{"compound": "MnCuRbS2", "space_group": "#119", "system": "under biaxial strain of +1% in the (100) plane", "method": "DFT-PBEsol", "volume [Å3/atom]": 20.5}
{"compound": "MgNd", "space_group": "P4/mmm", "system": "+2% biaxial strain in the (001) plane, other dimensions held", "method": "DFT-PBEsol", "average nearest-neighbour interatomic distance [Å]": 3.386, "shortest bond length from Mg to its first coordination sphere [Å]": 3.386, "maximum first-shell bond length around magnesium [Å]": 3.386}
{"compound": "Cs2FBr", "space_group": "#166", "method": "DFT-PBE", "remark": "without LO-TO splitting", "highest phonon wavenumber at q = 0 (without LO–TO splitting) [cm⁻¹]": 141}
{"compound": "AlGaNP", "space_group": "#26", "system": "under biaxial strain of -0.75% in the (001) plane", "method": "RPBE+D3", "volume [Å3/atom]": 15.4}
{"compound": "TiSi3O8", "space_group": "#156", "system": "(10-10)-plane biaxial strain: +4.5%, cell clamped out of plane", "method": "rigid-ion Morse (force field)", "strain energy Es [meV per atom]": 58.09, "half-trace of the in-plane stress tensor (compression negative) [GPa]": 10.24}
{"compound": "PtFe2", "space_group": "#155", "method": "MACE-MPA-0 (machine-learned potential)", "ΔEf [eV/atom]": -0.08}
{"compound": "L12 Ir3Pa", "system": "under biaxial strain of -2.4% in the (001) plane", "method": "DFT-r2SCAN", "remark": "without LO-TO splitting", "highest phonon wavenumber at q = 0 (without LO–TO splitting) [cm⁻¹]": 183}
{"compound": "SnHfO4", "space_group": "#88", "method": "DFT-PBEsol", "electron effective mass m* [mₑ]": 0.37}